DFT results

With GGA-PBEsol, we obtain for ordered Hg<sub>0.4</sub>Mg<sub>0.6</sub>S<sub>0.8</sub>Se<sub>0.2</sub> in I-4m2, #119 (remark: without LO-TO splitting) an ω<sub>max</sub>(Γ) of 362 cm^-1.
Calculations on Cs<sub>2</sub>NaZnF<sub>6</sub> in Fm-3m, #225 with PET-MAD-S 1.6 (machine-learned potential) yield a G<sub>VRH</sub> of 18.31 GPa, a modulus of elasticity (Hill average) of 47.52 GPa, a ν<sub>VRH</sub> of 0.297, an aggregate compressional wave velocity V<sub>P</sub> of 3.656 km s⁻¹, a S-wave velocity of the polycrystalline material of 1.963 km s⁻¹ and a Debye characteristic temperature from elastic data of 257.1 K.
With MACE-MPA-0 (machine-learned potential), we obtain for PbSbAsO<sub>6</sub> in P312, #149 (with the lattice vectors of BaSbAsO<sub>6</sub>) a compression modulus of 71 GPa.
With GGA-PBEsol, we obtain for Zr<sub>3</sub>TaSn<sub>2</sub> in P-3m1, #164 (remark: without LO-TO splitting) an ω<sub>max</sub>(Γ) of 223 cm^-1.